Computed values

- H-terminated Si0.5Ge0.5(100)-(2×1), one H per dimer atom, with added O at 0.8 nm⁻², recoil ejection of SiO from the surface, 10.31 eV recoil along the outward surface normal applied to SiO as a unit, bridging ligands included, 3 Si-Ge and 1 O-Si surface bonds, Si 2.83 Å beneath the topmost atom, 1.22 nm² supercell, T = 0 K, single MD trajectory: r2SCAN molecular dynamics force on the SiO group directed back towards the surface at 8.09 fs 4.76 eV/Å, force on the SiO group directed back towards the surface at 16.82 fs 5.27 eV/Å, force on the SiO group directed back towards the surface at 27.3 fs 3.04 eV/Å, force on the SiO group directed back towards the surface at 40.8 fs 1.44 eV/Å, force on the SiO group directed back towards the surface at 54.3 fs 0.72 eV/Å, force on the SiO group directed back towards the surface at 70.8 fs 0.76 eV/Å